* amorphous InGaZnO4, O atom (bonded to 1 In and 3 Zn; 3.15 Å from the defect) at an O vacancy (charge +2; the missing O was bonded to 3 In; nearest metals In at 2.1 Å, In at 2.2 Å, In at 2.2 Å, Zn at 3.0 Å and In at 3.2 Å): r2SCAN meta-GGA (remark: such values missed their lab check; a learned potential made the glass) oxygen-17 quadrupolar coupling C_Q -1.26 MHz, quadrupole asymmetry parameter η 0.50